formula, system, theory, remark, "reaction energy per molecule (from the uncoated surface and the gas, negative if favourable) [eV]", "reaction energy per area (from the uncoated surface and the gas, negative if favourable) [eV/nm²]", work function of the uncoated surface [eV]
clean copper (100) surface, "ordered monolayer of the phosphonic acid C6H7O3P (R-PO(OH)2 → RPO3H* + ½ H2, R = phenyl), 2-molecule cell, 3.94 molecules/nm²", rev-vdW-DF2, not checked against measurements, -2.04, -8.0, 4.82